m-hafnium oxide, Lu_Hf-Sn_Hf associate, charge +1, spin 1, about C1 symmetry, nucleus: O with 3 Hf at 2.14 to 2.21 Å and 1 O at 2.26 Å, 4.52 Å from the atom with the most spin by PBEsol on HSE06 geometries → isotropic ¹⁷O hyperfine coupling a -15.6 MHz, axial ¹⁷O hyperfine coupling b (A∥ = a + 2b) -35.0 MHz, quadrupole coupling eQVzz/h of ¹⁷O -6.59 MHz, net spin on the atom (in its Voronoi cell) 0.452 electrons